Simulation summary

With r2SCAN meta-GGA, we obtain for InGaTe2 (I4/mcm) a lowest q = 0 optical phonon frequency ν_opt (minus sign if imaginary) of -49.38 cm-1.
Calculations on orthorhombic Zn3PAs (Cmme) with PET-MAD-S 1.6 (machine-learned potential) yield a lowest q = 0 optical phonon frequency ν_opt (minus sign if imaginary) of -44.09 cm-1.
Calculations on MnZr2MoB8 (Pmmm) with PET-OMat-S (machine-learned potential) yield a lowest q = 0 optical phonon frequency ν_opt (minus sign if imaginary) of 138.8 cm-1.
With SevenNet-l3i5 (machine-learned potential), we obtain for hexagonal WHfN2 (P-6m2) (remark: doubtful: it relaxed to a cell whose proportions differ from the given one's by over 8%) a lowest q = 0 optical phonon frequency ν_opt (minus sign if imaginary) of 104.9 cm-1.
With MACE-MPA-0 (machine-learned potential), we obtain for cubic AuNi7 (Fm-3m) a lowest q = 0 optical phonon frequency ν_opt (minus sign if imaginary) of 93.84 cm-1.
Calculations on rutile (titania) (+1.5% (001) biaxial strain, out-of-plane dimension fixed) with SevenNet-l3i5 (machine-learned potential) yield a lowest q = 0 optical phonon frequency ν_opt (minus sign if imaginary) of -171.0 cm-1.
Calculations on tetragonal Ga3Zr (I4/mmm) with DFT (PBEsol) yield a lowest q = 0 optical phonon frequency ν_opt (minus sign if imaginary) of 52.72 cm-1.
Calculations on Sc2Ga2AlN5 (I4mm) with PET-OMat-S (machine-learned potential) yield a lowest q = 0 optical phonon frequency ν_opt (minus sign if imaginary) of -115.4 cm-1.
Calculations on rhombohedral SnPbSeTe (R3m) (-3.6% (0001) biaxial strain, out-of-plane dimension fixed) with PET-OMat-S (machine-learned potential) yield a lowest q = 0 optical phonon frequency ν_opt (minus sign if imaginary) of 50.60 cm-1.
Calculations on hcp elemental silver with DFT (PBE) yield a lowest q = 0 optical phonon frequency ν_opt (minus sign if imaginary) of 66.31 cm-1.
With WC, we obtain for trigonal Ti2ZrSr3O9 (P-3m1) a lowest q = 0 optical phonon frequency ν_opt (minus sign if imaginary) of 32.10 cm-1.
Calculations on orthorhombic NbTaCN (Pmm2) (under biaxial strain of +1.2% in the (010) plane) with PET-OMat-S (machine-learned potential) yield a lowest q = 0 optical phonon frequency ν_opt (minus sign if imaginary) of 162.0 cm-1.
Calculations on tetragonal MoHfN2 (P4/mmm) with DFT (PBEsol) yield a lowest q = 0 optical phonon frequency ν_opt (minus sign if imaginary) of -116.7 cm-1.
With CHGNet 0.3.0 (machine-learned potential), we obtain for cubic InCa3 (Fm-3m) (+1.5% (111) biaxial strain, out-of-plane dimension fixed) a lowest q = 0 optical phonon frequency ν_opt (minus sign if imaginary) of 63.04 cm-1.
Calculations on HfZrSe4 (C2/m) (+1.5% biaxial strain in the (100) plane, other dimensions held) with PET-OMat-S+D3(BJ) (machine-learned potential) yield a lowest q = 0 optical phonon frequency ν_opt (minus sign if imaginary) of 59.47 cm-1.
Calculations on tetragonal AuSbS2 (P4mm) with PBE+D3(BJ) yield a lowest q = 0 optical phonon frequency ν_opt (minus sign if imaginary) of 58.41 cm-1.
Calculations on rhombohedral CuBa2O2Cl (R-3m) with DFT (PBEsol) yield a lowest q = 0 optical phonon frequency ν_opt (minus sign if imaginary) of 44.98 cm-1, a mean electronic dielectric constant ε∞ of 3.789, a static refractive index n(0) averaged over directions of 1.947 and a Δn (ne − no) of -0.091.
Calculations on hexagonal yttrium(III) oxide (P-3m1) (under +3% shear between [11-20] and [0001]) with DFT (PBEsol) yield a lowest q = 0 optical phonon frequency ν_opt (minus sign if imaginary) of 139.3 cm-1 and a mean electronic dielectric constant ε∞ of 4.504. When unstrained Y2O3 (Ia-3) is measured, the electronic permittivity is 3.7 (square of refractive index).
Calculations on AlB2-type HfB2 (P6/mmm) with DFT (PBE) yield a lowest q = 0 optical phonon frequency ν_opt (minus sign if imaginary) of 437.2 cm-1.
With PET-OMat-S+D3(BJ) (machine-learned potential), we obtain for zinc-blende CdTe (F-43m) (+1.2% uniaxial strain along [001]) a lowest q = 0 optical phonon frequency ν_opt (minus sign if imaginary) of 138.9 cm-1.
Calculations on Re3Sb2S3 (P-62m) with PET-OMAD-S (machine-learned potential) yield a lowest q = 0 optical phonon frequency ν_opt (minus sign if imaginary) of 88.53 cm-1.
With PET-MAD-S 1.6 (machine-learned potential), we obtain for ZrN (P63/mmc) (-1.5% biaxial strain in the (11-20) plane, other dimensions held) a lowest q = 0 optical phonon frequency ν_opt (minus sign if imaginary) of 179.4 cm-1.
With DFT (PBE), we obtain for rhombohedral Li2Na2OSe (R-3m) (remark: doubtful) a lowest q = 0 optical phonon frequency ν_opt (minus sign if imaginary) of -222.7 cm-1.
Calculations on orthorhombic CdSTe4 (Pmn2_1) with DFT (PBEsol) yield a lowest q = 0 optical phonon frequency ν_opt (minus sign if imaginary) of -61.70 cm-1.
With r2SCAN meta-GGA, we obtain for hexagonal CdS (cadmium(II) sulfide) (P6_3mc) (at the lattice parameters of CdSe) a lowest q = 0 optical phonon frequency ν_opt (minus sign if imaginary) of 50.40 cm-1.
Calculations on trigonal LaAsIn2O6 (P-3m1) with MACE-MPA-0+D3(BJ) (machine-learned potential) yield a lowest q = 0 optical phonon frequency ν_opt (minus sign if imaginary) of -276.8 cm-1.
With DFT (PBEsol), we obtain for Zn4ZrSb2As2 (P4/mmm) a lowest q = 0 optical phonon frequency ν_opt (minus sign if imaginary) of 26.88 cm-1.
Calculations on monoclinic ordered Sn0.125Si0.875 (Pm) (+1.5% (100) biaxial strain, out-of-plane dimension fixed) with DFT (PBE) yield a lowest q = 0 optical phonon frequency ν_opt (minus sign if imaginary) of 53.98 cm-1.
With DFT (PBEsol), we obtain for SrHF (F-43m) a lowest q = 0 optical phonon frequency ν_opt (minus sign if imaginary) of 221.7 cm-1 and a mean electronic dielectric constant ε∞ of 2.827.
Calculations on FePI (Pmn21) (-1% uniaxial strain along [010]) with MACE-MPA-0 (machine-learned potential) (remark: doubtful: it relaxed to a cell whose proportions differ from the given one's by over 8%) yield a lowest q = 0 optical phonon frequency ν_opt (minus sign if imaginary) of 65.17 cm-1.
With SevenNet-0 (machine-learned potential), we obtain for tetragonal Ti4LaBa2NaO12 (P4/mmm) a lowest q = 0 optical phonon frequency ν_opt (minus sign if imaginary) of -171.2 cm-1.
With GFN1-xTB (tight binding), we obtain for trigonal PbSi3C4 (P3m1) (uniaxially strained by -0.75% along [11-20]) a lowest q = 0 optical phonon frequency ν_opt (minus sign if imaginary) of 91.67 cm-1.